Compound  Symmetry  Functional  Result
Zr6RhCu5  Cmmm  r²SCAN  principal EFG component V_zz at the Rh site -0.80 ×10²¹ V/m²; electric field gradient asymmetry η at the rhodium nucleus 0.86
trigonal CuAg₄Ga₇  P3̄m1  r²SCAN  principal EFG component V_zz at the Cu site -1.92 ×10²¹ V/m²; electric field gradient asymmetry η at the copper nucleus 0.00; magnitude of the Cu quadrupole coupling constant 10.2 MHz; frequency of the uppermost Cu NQR line 5.12 MHz
hexagonal Sc₂Ni₃Cu  P6₃/mmc  r²SCAN  principal EFG component V_zz at the Sc site 0.03 ×10²¹ V/m²; principal EFG component V_zz at the Ni site -3.44 ×10²¹ V/m²; electric field gradient asymmetry η at the nickel nucleus 0.11; magnitude of the Ni quadrupole coupling constant 13.5 MHz; frequency of the uppermost Ni NQR line 6.74 MHz; principal EFG component V_zz at the Cu site -3.62 ×10²¹ V/m²
tetragonal Fe₄Pt₁₅Cu  P4/mmm  r²SCAN  principal EFG component V_zz at the Cu site 1.05 ×10²¹ V/m²; electric field gradient asymmetry η at the copper nucleus 0.00; magnitude of the Cu quadrupole coupling constant 5.60 MHz; frequency of the uppermost Cu NQR line 2.80 MHz
Sr2Ag2Ge  C2/c  r²SCAN  principal EFG component V_zz at the Sr site 2.38 ×10²¹ V/m²; electric field gradient asymmetry η at the strontium nucleus 0.73; magnitude of the Sr quadrupole coupling constant 17.6 MHz; frequency of the uppermost Sr NQR line 2.79 MHz; principal EFG component V_zz at the Ag site 18.6 ×10²¹ V/m²; electric field gradient asymmetry η at the silver nucleus 0.17
monoclinic La₆IrAg₂  P2₁/c  r²SCAN  principal EFG component V_zz at the Ag site 6.75 ×10²¹ V/m²; electric field gradient asymmetry η at the silver nucleus 0.97
Na2CeGeTe4  P2/m  r2SCAN+rVV10  principal EFG component V_zz at the Ge site 2.24 ×10²¹ V/m²; electric field gradient asymmetry η at the germanium nucleus 0.27; magnitude of the Ge quadrupole coupling constant 10.6 MHz; frequency of the uppermost Ge NQR line 1.76 MHz
trigonal Sc₂CH₂  P3̄m1  r²SCAN  principal EFG component V_zz at the H site 0.07 ×10²¹ V/m²; electric field gradient asymmetry η at the hydrogen nucleus 0.00; magnitude of the H quadrupole coupling constant 0.0048 MHz; frequency of the uppermost H NQR line 0.0036 MHz
HoWB4  Pbam  r²SCAN  principal EFG component V_zz at the W site -9.78 ×10²¹ V/m²; electric field gradient asymmetry η at the tungsten nucleus 0.03
triclinic La₃RuAg  P1̄  r²SCAN  principal EFG component V_zz at the Ru site -12.4 ×10²¹ V/m²; electric field gradient asymmetry η at the ruthenium nucleus 0.93; magnitude of the Ru quadrupole coupling constant 137 MHz; frequency of the uppermost Ru NQR line 36.7 MHz; principal EFG component V_zz at the Ag site 3.91 ×10²¹ V/m²; electric field gradient asymmetry η at the silver nucleus 0.73
tetragonal ZrFe₄P₂  P4₂/mnm  r²SCAN  principal EFG component V_zz at the P site -0.44 ×10²¹ V/m²; electric field gradient asymmetry η at the phosphorus nucleus 0.46
trigonal NaCdAcBr₆  P3̄1c  r2SCAN+rVV10  principal EFG component V_zz at the Ac site 9.12 ×10²¹ V/m²; electric field gradient asymmetry η at the actinium nucleus 0.00; principal EFG component V_zz at the Br site 13.4 ×10²¹ V/m²; electric field gradient asymmetry η at the bromine nucleus 0.99; magnitude of the Br quadrupole coupling constant 99.9 MHz; frequency of the uppermost Br NQR line 57.6 MHz
orthorhombic BaCrSe₃  C222₁  r2SCAN+rVV10  principal EFG component V_zz at the Ba site -8.28 ×10²¹ V/m²; electric field gradient asymmetry η at the barium nucleus 0.53; magnitude of the Ba quadrupole coupling constant 47.3 MHz; frequency of the uppermost Ba NQR line 24.7 MHz; principal EFG component V_zz at the Cr site 2.17 ×10²¹ V/m²; electric field gradient asymmetry η at the chromium nucleus 0.56
YAg3Se3  R-3  r²SCAN  principal EFG component V_zz at the Ag site -3.45 ×10²¹ V/m²; electric field gradient asymmetry η at the silver nucleus 0.52; principal EFG component V_zz at the Y site 2.32 ×10²¹ V/m²; electric field gradient asymmetry η at the yttrium nucleus 0.00; principal EFG component V_zz at the Se site 5.91 ×10²¹ V/m²; electric field gradient asymmetry η at the selenium nucleus 0.33
trigonal BaZn₂As₂  P3̄m1  r²SCAN  principal EFG component V_zz at the Ba site -5.76 ×10²¹ V/m²; electric field gradient asymmetry η at the barium nucleus 0.00; magnitude of the Ba quadrupole coupling constant 32.9 MHz; frequency of the uppermost Ba NQR line 16.4 MHz; principal EFG component V_zz at the Zn site 0.41 ×10²¹ V/m²; electric field gradient asymmetry η at the zinc nucleus 0.00
Ti8C3P2N3  P-3m1  r²SCAN  principal EFG component V_zz at the P site -3.43 ×10²¹ V/m²; electric field gradient asymmetry η at the phosphorus nucleus 0.00